## non-crystalline InGaZnO4, O vacancy holding one H (charge 0; as H on metal; the missing O was bonded to 1 In, 1 Ga and 1 Zn; nearest metals In at 1.9 Å, Zn at 2.0 Å, Ga at 2.3 Å, In at 2.8 Å and In at 3.5 Å)
LAK on r2SCAN geometries results
remark: not checked against measurements; a learned potential made the glass; it may ionize in a larger cell; this form is never the stable one in HSE06
rms width of the whole ESR spectrum from In, Ga and H hyperfine coupling: 341.1 mT
overall ESR hyperfine broadening from In, Ga and H nuclei (standard deviation σ, single dominant nucleus excluded): 67.5 mT
spin participation ratio (as a fraction of a cell of about 170 atoms): 0.057

## S substitutional at the Hf site of freestanding single-layer 1T-HfS2
dielectric-dependent range-separated hybrid r2SCAN results
remark: no stable state was found at the charge between them; such values missed their lab check
E(0/+2) - E_VBM: 0.30 eV
E_CBM - E(0/+2): 2.75 eV
Fermi-level position of the +2/0 charge-state transition, with the vacuum level as zero: -7.19 eV

## gas-phase dissociative electron attachment e⁻ + InMe2(OAc) → InMe(OAc) + CH3⁻
PBE0-D3(BJ)//ωB97X-D3(BJ) results
remark: not checked against measurements
reaction threshold energy from thermochemistry at 0 K: 2.75 eV

## bare TiN(100), B atom (bonded to 3 F, and to N of the surface) of intact adsorbed BF3, coverage 0.86 per nm²
PBEsol ΔSCF on r2SCAN+rVV10 geometries results
remark: not checked against measurements
B 1s binding energy shift relative to B bonded to 3 F in gas-phase BF3, with the work function of the adsorbate-free surface added: -5.65 eV

## gas-phase dissociation BHEt⁺ → BEt⁺ (rearranged) + H
ωB97M-V//ωB97X-D3(BJ) results
remark: not checked against measurements
ΔE_diss(0 K): 4.90 eV

## H-terminated Si(111) (one H per surface Si atom), band of the skeletal bend at N bonded to two C and Hf (mixed with the skeletal bend at Hf bonded to three N and Si; 3 modes per cell) at the reacting site after the step Si-H* + Hf(NEtMe)4 → Si-Hf(NEtMe)3* + HNEtMe, simulation cell of 1.2 nm²
r2SCAN+rVV10 results
remark: not checked against measurements; this method's intensities are noisy on Si and Ge, and weak ones by twofold or more; the product may have lower forms
absolute IR intensity A per cell (E-field perpendicular to the surface): 9.3 km/mol

## elementary step C2H5* + * → CH3CH* + H* on Ru(10-11)
r2SCAN+rVV10//rev-vdW-DF2 results
remark: the same calculation in rev-vdW-DF2 missed its lab check
forward activation barrier from the adsorbed reactant: 0.27 eV

## gas-phase dissociative electron attachment e⁻ + Mo(cod)(CO)2 → Mo(CO)2⁻ + cod, cod: 1,5-cyclooctadiene
r2SCAN-D4//ωB97X-D3(BJ) results
remark: not checked against measurements
reaction threshold energy from thermochemistry at 0 K: 1.58 eV

## gas-phase reaction TiCp2Me2 + NH3 → TiCpMe2(NH2) + CpH
transition-state theory on PBE0-D3(BJ) results
remark: not checked against measurements; the barrier from the reactants' complex may be much higher
base-10 logarithm of the per-molecule reaction rate in s⁻¹ at 200 °C and p(co-reactant) = 100 Pa: -10.9
base-10 logarithm of the per-molecule reaction rate in s⁻¹ at 300 °C and p(co-reactant) = 100 Pa: -8.5
base-10 logarithm of the per-molecule reaction rate in s⁻¹ at 400 °C and p(co-reactant) = 100 Pa: -6.7

## GeCl4 adsorbed on amorphous SiO2 with 4.1 OH per nm², coverage 0.69 per nm², intact
ωB97M-V//r2SCAN+rVV10 results
remark: the same calculation in r2SCAN+rVV10 missed its lab check; one small patch, and a learned potential made the glass; the surface is metastable, as it has a lower form
adsorption energy E_ads (negative = exothermic): -0.67 eV

## aqueous Si-O scission with the HF/H3O⁺ pair as the etchant (Si(OH)3-OSi(OH)F2 cluster for SiO2), 3 extra explicit H2O, [preassociated etchant] = 1 M, associative mechanism
PBE0-D3(BJ)/SMD//B3LYP-D4 results
remark: this method missed its lab check; in ωB97M-V/SMD it lies below a neighboring minimum, so is no barrier from that side
ΔG‡(TS2, H transfer) measured from the separated reactants at 25 °C: 26.5 kJ mol⁻¹

## planar-constrained hexagonal h-AlN with 16.7% of the cations replaced by Sc, lattice-matched in plane to wurtzite (0001), biaxially strained by -3%, one SQS supercell (Al40Sc8N48)
r2SCAN+rVV10 results
effective number of nearest neighbors of Al: 3.1
d_mean(Al), bond length: 1.762 Å
effective number of nearest neighbors of Sc: 3.9
d_mean(Sc), bond length: 1.971 Å
effective number of nearest neighbors of N: 3.0
d_mean(N), bond length: 1.781 Å

## palladium (Pd) (space group Fm-3m), C–vacancy complex, C coordinated by 5 Pd
r2SCAN+rVV10 on rescaled r2SCAN geometries results
remark: not checked against measurements; run without spin, though r2SCAN would give the crystal moments; a site further from the vacancy may bind it more
interstitial C–vacancy binding energy without zero-point correction (positive = attractive): 0.05 eV
vacancy trap binding energy for the carbon interstitial (attraction positive, r2SCAN ZPVE included): 0.04 eV

## molybdenum (Mo) (space group Im-3m), substitutional vanadium dopant
PBEsol + defect scattering theory results
dilute-limit defect resistivity per at.%: 0.211 μΩ cm per at.%

## MoCl5 adsorbed on hydroxylated monoclinic HfO2(-111), with 2.3 terminal OH and 2.3 bridging OH per nm², coverage 0.76 per nm², intact
r2SCAN+rVV10 results
remark: not checked against measurements; partly dissociated, with a bond stretched by over 18%; a bond of the surface opens
adsorption energy E_ads (negative = exothermic): -3.17 eV

## F-43m InP containing 7.3×10²⁰ cm⁻³ of Be_In defects (3.7% of In sites), ordered doping with neutral centers, lattice parameters constrained to undoped r2SCAN+rVV10 values, excluding spin-orbit coupling
TASK on r2SCAN geometries results
remark: the same calculation in HSE06 missed its lab check
Burstein–Moss shift of the undoped host at the same hole concentration in the rigid-band approximation: 0.368 eV
Drude effective mass for an equal density of holes in the rigid bands of the undoped host: 0.500 m₀
unscreened plasma energy Ep for an equal density of holes in the frozen band structure of the undoped crystal: 1.42 eV